DFT results

compound & space group & case & functional & remark & result \\
\hline
CuInO$_2$ & R3m, rhombohedral & uniaxial strain ∥ [11$\bar{2}$0]: +1.5% & DFT (PBE) & - & N(E) within ~0.2 eV of E$_F$ 0.234 states/eV per atom; avg. Fermi velocity v$_F$ 1.499 10⁵ m/s; E$_{strained}$ − E$_{unstrained}$ -1.807 meV per atom; uniaxial normal stress (compression negative) -1.281 GPa \\
CoRu$_3$Si$_4$ & Pm, monoclinic & - & r2SCAN meta-GGA & - & N(E) within ~0.2 eV of E$_F$ 0.547 states/eV per atom; spin polarization P close to the Fermi level -25.38 %; maximum local spin moment 0.917 μB \\
NaS$_2$ & P6$_3$/mmc, hexagonal & - & r²SCAN+rVV10 & - & N(E) within ~0.2 eV of E$_F$ 0.769 states/eV per atom \\
RuNi & P4/mmm, tetragonal & uniaxial strain ∥ [100]: +3% & BLYP & - & N(E) within ~0.2 eV of E$_F$ 1.316 states/eV per atom; avg. Fermi velocity v$_F$ 3.930 10⁵ m/s \\
anti-CdI2-type Ti$_2$O & - & (0001) biaxial strain, ε$_∥$ = -4.5%, ε$_⊥$ = 0 & GFN1-xTB (tight binding) & - & N(E) within ~0.2 eV of E$_F$ 1.768 states/eV per atom; avg. Fermi velocity v$_F$ 0.853 10⁵ m/s; E$_{strained}$ − E$_{unstrained}$ 67.34 meV per atom; ⟨σ$_∥$⟩ (tension positive) -21.52 GPa \\
CoNiSi$_4$ & R$\bar{3}$m, rhombohedral & uniaxial strain ∥ [0001]: -1.5% & revTPSS & - & N(E) within ~0.2 eV of E$_F$ 0.174 states/eV per atom \\
RhNi$_2$ & P$\bar{3}$m1, trigonal & - & DFT (PBE) & - & N(E) within ~0.2 eV of E$_F$ 1.458 states/eV per atom; avg. Fermi velocity v$_F$ 2.942 10⁵ m/s; spin polarization P close to the Fermi level -56.22 %; maximum local spin moment 0.837 μB \\
InS & Fm$\bar{3}$m, cubic & - & r²SCAN+D3(BJ) & - & N(E) within ~0.2 eV of E$_F$ 0.461 states/eV per atom; avg. Fermi velocity v$_F$ 8.090 10⁵ m/s; total energy with respect to the P$\bar{6}$m2 structure 143.2 meV per atom \\
L21 AuAgZn$_2$ & - & with the lattice vectors of AuCuZn$_2$ & PBEsol+SOC & - & N(E) within ~0.2 eV of E$_F$ 0.229 states/eV per atom; avg. Fermi velocity v$_F$ 14.01 10⁵ m/s \\
Zr2Cu & I4/mcm & - & DFT-LDA & - & N(E) within ~0.2 eV of E$_F$ 1.270 states/eV per atom \\
corundum-type Ti$_2$O$_3$ & R$\bar{3}$c, rhombohedral & - & DFT (PBEsol) & doubtful & N(E) within ~0.2 eV of E$_F$ 0.412 states/eV per atom \\
B2 TiAl & - & - & WC & - & N(E) within ~0.2 eV of E$_F$ 1.185 states/eV per atom; avg. Fermi velocity v$_F$ 2.682 10⁵ m/s \\